Computed values

r2SCAN meta-GGA gives I1 La2 O8 Tl1 in C2/m, #12 an electron mass (at 7° from a) of 0.35 m_e, an electron mass (at 7° from the normal to the ab plane) of 0.83 m_e and an electron mass (along b) of 1.1 m_e.
r2SCAN+rVV10 shifted to the HSE06 gap predicts that C16H18O6 in P-1, #2 has a refractive index at 589 nm (at 45° from a) of 1.52, a refractive index at 589 nm (at 31° from b) of 1.82 and a refractive index at 589 nm (another way at 45° from a) of 2.37.
r2SCAN meta-GGA predicts that Ga1 In1 Ir1 in Pnma, #62 has a nearest neighbours (Ir–Ga) of 2.52 Å and a nearest neighbours (Ir–In) of 2.79 Å.
r2SCAN+rVV10 gives Bi1 P2 S7 Tl2 in C2/c, #15 a calculated least direct gap of 2.40 eV and a calculated band gap with spin-orbit coupling of 1.77 eV.
r2SCAN meta-GGA predicts that Cu1 Ni1 Ru1 Ta1 in Pmmm, #47 has a nearest neighbours (Ni–Cu) of 2.58 Å and a nearest neighbours (Ta–Ru) of 2.58 Å.
r2SCAN meta-GGA gives C1 Ga1 Ta2 in R-3m, #166 a shear modulus of 66.3 GPa, a Young's modulus of 179 GPa, a Poisson ratio of 0.35, a density of 12.8 g/cm³, a hydrostatic bulk modulus of 195 GPa and a universal anisotropy index of 1.4. In experiments on C1 Ga1 Ta2 (P63/mmc), the density is 13.05 g/cm³ (theoretical density from lattice parameters).
HSE06 hybrid DFT predicts that I2 O4 Sr3 Te1 in Amm2, #38 has a calculated band gap of 4.25 eV.
r2SCAN meta-GGA gives Al7 Ca2 Cu1 in P-4m2, #115 (remark: metallic, and in good metals electrons carry most of the heat) a bulk over shear modulus of 1.60, a longitudinal sound speed of 6.58 km/s, a transverse sound speed of 3.84 km/s, a mean sound speed of 4.26 km/s, a Debye temperature of 467 K and a minimum lattice thermal conductivity of 1.1 W/(m K).
r2SCAN+rVV10 gives Ga1 In1 Se3 in Cc, #9 an elastic constant (C46) of -7.2 GPa.
r2SCAN meta-GGA gives La2 Ni2 Sc1 in P4/mbm, #127 a states at the Fermi level of 1.02 per eV per atom.
r2SCAN meta-GGA gives C2 Cs1 Rb1 in Pnma, #62 an energy above hull of 222 meV/atom, a cohesive energy of 3.99 eV/atom and a density of 3.42 g/cm³.
r2SCAN shifted to the HSE06 gap predicts that defect pyrochlore NaSbO3 has a refractive index at long wavelengths of 1.75, an electronic permittivity of 3.06, a refractive index at 589 nm of 1.78, a Abbe number of 35, an onset of direct absorption at 1 per μm of 4.43 eV and a calculated onset above band gap of 0.90 eV. As measured, NaSbO3 (R-3) has a refractive index of 1.75 (powder, commercial grade, about 95% pure).
r2SCAN meta-GGA gives Hf4TiPd in P4/mmm a hydrostatic bulk modulus of 103 GPa.
r2SCAN meta-GGA predicts that Ga3 Zn3 Zr2 in Pmmm, #47 has an elastic constant (C11) of 212 GPa, an elastic constant (C12) of 60.9 GPa, an elastic constant (C13) of 67.2 GPa, an elastic constant (C22) of 207 GPa, an elastic constant (C23) of 62.9 GPa and an elastic constant (C33) of 216 GPa.
r2SCAN meta-GGA predicts that Ru-99 Mossbauer data on Au2 Ir1 La6 Ru1 in P21/c, #14 has an isomer shift against Ru metal (Ru) of 0.48 mm/s, a quadrupole coupling (Ru) of 0.25 mm/s, a field gradient Vzz (Ru) of 3.19 ×10²¹ V/m² and a field gradient's asymmetry (Ru) of 0.59.
r2SCAN meta-GGA predicts that Sc5Rh6Zn in Immm has a wavelength (dip in reflectance) of 420 nm and a reflectance (dip in reflectance) of 33 %.